Task: estimate the r2SCAN with HSE06 band edges result for As replacing Hf (AsHf) in ordered Hf0.5Zr0.5O2 [P21] (chemically ordered alloy) (remark: this method missed its lab check on levels).
Answer: zero phonon line (electron capture at charge +1) 2.91 eV, relaxation energy (electron capture at charge +1) 1.93 eV, mean phonon energy (electron capture at charge +1) 49 meV, lower bound on the Huang Rhys factor (electron capture at charge +1) 39.4, classical barrier to nonradiative capture (electron capture at charge +1) 0.12 eV and emission width at 300 K (electron capture at charge +1) 0.84 eV

Task: estimate the r2SCAN+rVV10 result for a single Co adatom on clean NiSi(010) (Pnma setting with b as the shortest axis) (remark: functionals disagree on its spin; the thin slab distorts; the surface is metastable, as it has a lower form).
Answer: distance to the nearest Si atom (at the easiest hop's saddle) 2.19 Å, height above the clean surface's outermost atom (at the easiest hop's saddle) 1.21 Å, Bader charge (at the easiest hop's saddle) 0.00 e and magnitude of its Hirshfeld spin moment (at the easiest hop's saddle) 1.93 μB

Task: estimate the DFT-PBEsol result for migration of the H interstitial in monoclinic ZrO2 (path: the lowest for long-range travel within one plane, charge +1) (remark: a rival form or path lies close; not checked against measurements).
Answer: lowest principal value of the saddle's elastic dipole less the ground state's orientation average (positive if it expands the crystal) -3.5 eV, middle principal value of the saddle's elastic dipole less the ground state's orientation average (positive if it expands the crystal) 1.7 eV and highest principal value of the saddle's elastic dipole less the ground state's orientation average (positive if it expands the crystal) 6.3 eV

Q: What does PBE0-D3(BJ)//ωB97X-D3(BJ) give for F⁺ fragment ion production via e⁻ + RuF(CO)4 → Ru(CO)4 + F⁺ + 2e⁻ in the gas phase (remark: not checked against measurements)?
A: The thermochemical threshold energy at 0 K is 20.82 eV.

Task: estimate the r2SCAN ΔSCF result for Sn replacing Mg (SnMg) in rocksalt MgO (charge +2, atom: O with 1 Sn at 2.07 Å and 5 Mg at 2.16 to 2.19 Å, 2.1 Å from the defect) (remark: such values missed their lab check).
Answer: core-level O 1s binding-energy shift (relative to the perfect crystal) 1.64 eV, initial-state part of the O 1s shift (relative to the perfect crystal) 1.96 eV and final-state (screening) part of the O 1s shift (relative to the perfect crystal) -0.32 eV

Task: estimate the DFT-HSE06 result for B on In's site in free-standing monolayer InSe (remark: such sites, shapes and spins missed their lab check).
Answer: net spin moment (charge +2) 0.0 μB, distance from the B atom to its nearest neighbour, Se (charge +2) 1.97 Å, Bader charge of the B atom (charge +2) 0.92 e, net spin moment (charge +1) 1 μB, distance from the B atom to its nearest neighbour, Se (charge +1) 2.05 Å and Bader charge of the B atom (charge +1) 0.54 e

Q: What does r2SCAN-D4//ωB97X-D3(BJ) give for the gas-phase DEA reaction MoO2ClBr + e⁻ → MoO2Br⁻ + Cl (remark: not checked against measurements; a ground state's spin is unsure)?
A: The thermochemical threshold energy at 0 K is 1.98 eV.

Task: estimate the HSE06 (relaxed in HSE06) result for N_O in a-InGaZnO4 (oxygen position formerly bound to three zinc atoms at 1.92, 1.95 and 2.22 Å and one indium atom at 2.09 Å) (remark: a learned potential made the glass; not checked against measurements, and a related check on crystals missed; one site in one model).
Answer: transition level below conduction band (+1/0) 0.99 eV, transition level below conduction band (0/-1) 0.59 eV, transition level above valence band (+1/-1) 1.84 eV, transition level above valence band (+1/0) 1.64 eV and transition level above valence band (0/-1) 2.04 eV

Task: estimate the RPBE//rev-vdW-DF2 result for Ru(C6H6)(chd) adsorbed on Ru(0001) precovered with 2.5 CN per nm² (1.59 nm² cell, chd: 1,3-cyclohexadiene) (remark: the same calculation in rev-vdW-DF2 missed its lab check on clean surfaces).
Answer: adsorption energy (negative if bound) 0.04 eV and change in adsorption energy from the clean surface (positive if weaker) -0.16 eV

Q: What does HSE06 (partly with r2SCAN force constants) + T-matrix and Boltzmann transport give for F on N's site in BN [F-43m] (neutral, 1e20 defects/cm³) (remark: the same calculation in r2SCAN missed its lab check; from a small supercell, whose images affect the defect strongly; rough, as a distortion around the defect is nearly unstable)?
A: The mean phonon-defect scattering rate from the mass change alone (3 THz) is 0.0034 ns⁻¹, the mean phonon-defect scattering rate from the mass change alone (4 THz) is 0.011 ns⁻¹, the mean phonon-defect scattering rate from the mass change alone (6 THz) is 0.062 ns⁻¹, the mean phonon-defect scattering rate from the mass change alone (8 THz) is 0.22 ns⁻¹, the mean phonon-defect scattering rate from the mass change alone (12 THz) is 1.7 ns⁻¹ and the mean phonon-defect scattering rate from the mass change alone (16 THz) is 8.7 ns⁻¹.

Q: What does LAK on r2SCAN geometries give for an O atom (bonded to 2 In, 1 Ga and 1 Zn at 1.88 to 2.35 Å) in amorphous 2:1:2 indium-gallium-zinc oxide (pristine structure from quench run 2) (remark: such values missed their lab check; a learned potential made the glass)?
A: The quadrupole coupling C_Q of ¹⁷O is -3.76 MHz.

Task: estimate the PBEsol + Boltzmann transport with a constant mean free path result for intermetallic CaPtSn [Pnma] (r2SCAN-relaxed structure, b < a < c) (remark: the same calculation in r2SCAN missed its lab check; the mean Hall coefficient's sign depends on the scattering that is assumed).
Answer: ordinary weak-field Hall coefficient at 295 K (negative if electron-like) (field along a) 1.96 ×10⁻¹⁰ m³/C, ordinary weak-field Hall coefficient at 295 K (negative if electron-like) (field along b) -2.53 ×10⁻¹⁰ m³/C, ordinary weak-field Hall coefficient at 295 K (negative if electron-like) (field along c) -3.81 ×10⁻¹⁰ m³/C and ordinary weak-field Hall coefficient at 295 K (negative if electron-like) (averaged over directions) -1.46 ×10⁻¹⁰ m³/C

Q: What does r2SCAN ΔSCF on r2SCAN+rVV10 geometries give for an O atom (bonded to C, and to Mo of the surface) of intact adsorbed CO2 on 0.5 ML O(3-fold hollow)/Mo(110)-(2×1) (adsorbate coverage of 0.89 per nm²)?
A: The core-level O 1s binding energy (from the Fermi level, calibrated to one measured line) is 530.51 eV.

Q: What does DFT-r2SCAN give for InP (F-43m) with Si on 6.25% of the P sites (1.2×10²¹ cm⁻³) (periodic array of neutral dopants, at the undoped r2SCAN+rVV10 lattice, no spin-orbit coupling) (remark: not checked against measurements; the mass is rough, as the band is strongly mixed)?
A: The band velocity relative to the undoped band's (corrected for the array's band folding, at the Fermi surface) is 1.03.

Task: estimate the RPBE//rev-vdW-DF2 result for AlClI* → AlI* + Cl* on Al/Ir-terminated IrAl(110) (remark: this method puts whole depositions too far uphill).
Answer: reaction energy (each species adsorbed separately) 0.29 eV

Q: What does RPBE on rescaled r2SCAN geometries give for a self-supporting film (orientation (001), thickness 2.34 nm) of titanium silicide TiSi2 [Fddd] (a < b < c setting, 11 atomic planes, 300 K, I ∥ [1-10]) (remark: not checked against measurements)?
A: The ballistic conductance per width is 12.8 G₀/nm, the ballistic conductance per cross-sectional area is 0.420 ×10¹⁵ S/m², the ratio to the bulk's ballistic conductance per area is 0.686 and the ratio to the bulk's conductivity (at the same constant relaxation time) is 0.455.

Task: estimate the transition-state theory on rev-vdW-DF2//r2SCAN+rVV10 result for the reaction NH2* + imidazole → N2C3H3* + NH3 on NH2/NH-terminated amorphous Si3N4 (4.3 NH2/nm², 4.3 NH/nm²) (at a gas pressure of 10 Pa, in a 1.16 nm² simulation cell) (remark: this method missed its lab check on sticking probabilities; its edge-sharing tetrahedra may be unusually reactive; one patch of a glass that a learned potential made; other bonds change too; the slab has a lower form; with estimated vibrations).
Answer: log10 of the net rate per site in s⁻¹, ignoring competing reactions (150 °C) -10.6, log10 of the net rate per site in s⁻¹, ignoring competing reactions (250 °C) -8.7, log10 of the net rate per site in s⁻¹, ignoring competing reactions (350 °C) -7.4 and log10 of the net rate per site in s⁻¹, ignoring competing reactions (450 °C) -6.4

Q: What does ωB97M-V//PBE0-D3(BJ) give for the gas-phase reaction Si(NHiPr)(OMe)3 → SiH(OMe)3 + HN=CMe2 (remark: not checked against measurements)?
A: The reaction enthalpy at 298 K is 155.8 kJ/mol, the Gibbs energy of reaction at 298 K and 1 bar is 100 kJ/mol, the Gibbs energy of reaction at 500 K and 1 bar is 60 kJ/mol and the Gibbs energy of reaction at 700 K and 1 bar is 21 kJ/mol.

Q: What does RPBE give for the titanium nitride TiN [Fm-3m] (uniaxial tension along [111] superimposed on a constant hydrostatic pressure of 4 GPa, other stress components relaxed, stress and strain relative to the hydrostatic state) (remark: past the first instability in r2SCAN)?
A: The true tensile stress (at 47.5% tensile strain) is 99.4 GPa.

Q: What does DFT-PBEsol give for a foreign Mo atom on the (111) crystal face of Cu [Fm-3m] (unreconstructed stepped (332) slab, type-B close-packed step edge with a triangular microfacet, terraces 11.7 Å across, terrace-adsorbed Mo, 7.6 Å of step per adatom) (remark: converged only to about 0.04 eV)?
A: The change in the work function from the clean surface's is -0.57 eV.

Q: What does r2SCAN with semicore states give for a Ga atom (bonded to 4 O at 1.81 to 1.91 Å) in amorphous 1:3:2 indium-gallium-zinc oxide (pristine structure from quench run 1) (remark: such values missed their lab check; a learned potential made the glass)?
A: The quadrupole coupling C_Q of ⁷¹Ga is -24.1 MHz.

Task: estimate the ωB97M-V/C-PCM//B3LYP-D4 result for Si–O bond breaking by HF(aq) in the oxide of SiGe modeled as a Si(OH)3-OGe(OH)3 cluster (explicit solvation by 3 further H2O, 1 mol dm⁻³ etchant, by an associative mechanism) (remark: this method missed its lab check).
Answer: Gibbs energy of the reactant complex relative to the separated reactants (25 °C) 18.2 kJ/mol, Gibbs energy of the first transition state relative to the separated reactants (Si-F forms and H transfer, 25 °C) 52.5 kJ/mol, Gibbs energy of the first intermediate relative to the separated reactants (adduct, 25 °C) 32.5 kJ/mol, Gibbs energy of the second transition state relative to the separated reactants (H transfer, 25 °C) 36.9 kJ/mol, Gibbs energy of the second intermediate relative to the separated reactants (adduct, 25 °C) 22.7 kJ/mol and Gibbs energy of the third transition state relative to the separated reactants (Si-O breaks, 25 °C) 24.8 kJ/mol

Q: What does r2SCAN-D4//ωB97X-D3(BJ) give for the gas-phase dissociative electron attachment e⁻ + InCl2(NEt2) → InCl(NEt2) + Cl⁻ (remark: not checked against measurements)?
A: The thermochemical threshold energy at 0 K is -0.01 eV.

Q: What does HSE06 on r2SCAN geometries give for an H atom (neighbours Zn at 1.61 Å (which has 3 O), Zn at 1.86 Å (4 O), Zn at 2.12 Å (4 O); nearest O at 2.37 and 2.40 Å) at interstitial H (charge -1; as H on metal; nearest metals Zn at 1.6 Å, Zn at 1.9 Å, Zn at 2.1 Å, Zn at 2.3 Å and Zn at 3.0 Å) in amorphous 2:1:3 indium-gallium-zinc oxide (remark: such values missed their lab check, which had only other elements; a learned potential made the glass; usually not the lowest form at this charge)?
A: The quadrupole coupling C_Q of ²H is 0.051 MHz and the field-gradient asymmetry η is 0.46.